Within PBEsol on HSE06 geometries, interstitial H (charge +1; 0.1 Å into the amorphous SiO2 from the interface; nearest its centre are H at 0.0 Å, Si at 1.5 Å and O at 2.3 Å) in a stack of SiO<sub>2</sub> film on the Si(110) substrate (remark: atoms' shifts narrowly missed their lab check; one small model of the interface) is found to have an initial-state Si 2p binding energy shift due to the defect, for a single atom 1.5 Å from the defect centre of 0.70 eV, an initial-state O 1s binding energy shift due to the defect, for a single atom 2.3 Å from the defect centre of 0.30 eV, an initial-state O 1s binding energy shift due to the defect, for a single atom 2.5 Å from the defect centre of 2.37 eV, an initial-state O 1s binding energy shift due to the defect, for a single atom 2.8 Å from the defect centre of 0.91 eV, an initial-state Si 2p binding energy shift due to the defect, for a single atom 2.9 Å from the defect centre of 1.19 eV and a change in Si 2p binding energy on introducing the defect (initial-state model, 2-atom average at 3.1 Å from the defect centre) of 0.36 eV.